First-principles data

Calculations on ScGaO3 [C2/c] with r²SCAN+rVV10 yield a calculated min. direct gap of 3.391 eV.
Calculations on trigonal GST225 (at 3 GPa) with PBE0 (remark: doubtful: the run may have ended in a false, metastable or unconverged electronic or spin state) yield a calculated min. direct gap of 0.518 eV. Experiment gives Ge2Sb2Te5 (hexagonal, P-3m1) at ambient pressure an optical gap of 0.5 eV.
Calculations on Al6P3As2Sb [P3m1] with PW91 yield a calculated min. direct gap of 0.446 eV.
With GW (G0W0@PBE), we obtain for Ga3P2As [Imm2] (+2.4% [001] uniaxial strain) a calculated min. direct gap of 1.728 eV.
With WC, we obtain for CaHfS3 (calcium hafnium sulfide) [P3m1] (lattice fixed to that of SrHfS3) a calculated min. direct gap of 1.426 eV.
With PBE+D3(BJ), we obtain for MoW3S4Se4 [Cm] (+1.6% (100) biaxial strain) a calculated min. direct gap of 1.369 eV.
With GW (G0W0@PBE), we obtain for β-disodium disulfide (+1% (0001) biaxial strain) a calculated min. direct gap of 3.007 eV.
With HSE03, we obtain for WTiLi2O6 [P4/mmm] a calculated min. direct gap of 1.818 eV.